RPBE on r2SCAN+rVV10 geometries predicts that single Hf atom on free-standing graphene with a six-atom vacancy (one ring removed) whose 6 edge atoms are each terminated by one F (remark: the same calculation in r2SCAN+rVV10 missed its lab check) has an energy relative to the free atom (at the transition state for passing through) of -0.99 eV and an energy relative to an adatom on the pristine sheet (at the transition state for passing through) of -0.10 eV. RPBE-D3(0) on r2SCAN+rVV10 geometries gives a defect-free freestanding 1H-WS<sub>2</sub> monolayer with one Si atom on it (remark: r2SCAN+rVV10 missed the one such barrier measured; bonds of the sheet break open; partly strain, at r2SCAN+rVV10's lattice constant) an energy relative to the free atom (at the transition state for passing through) of 2.11 eV. HSE06+rVV10 on r2SCAN+rVV10 geometries predicts that one Re atom on free-standing monolayer 1T-PtS2 with one S vacancy in the upper face (remark: the same calculation in r2SCAN+rVV10 missed its lab check; the saddle is unconfirmed) has an energy relative to the free atom (at the transition state for passing through) of -0.82 eV. RPBE-D3(0) on r2SCAN+rVV10 geometries predicts that 1H-MoS<sub>2</sub> monolayer (free-standing) with two nearest-possible S vacancies on opposite faces, plus one C atom (remark: r2SCAN+rVV10 missed the one such barrier measured; partly strain, at r2SCAN+rVV10's lattice constant) has an energy relative to the free atom (at the transition state for passing through) of -7.20 eV.